Calculated properties

EuH6IrNa in F-43m / r²SCAN / energy above the convex hull 0.0 meV atom⁻¹ / E_coh 3.35 eV/atom / theoretical density 6.20 g/cm^3 / heat of formation with spin-orbit effects included -0.636 eV/atom
CaY2F8 in Cm / r²SCAN / computed electronic band gap 7.85 eV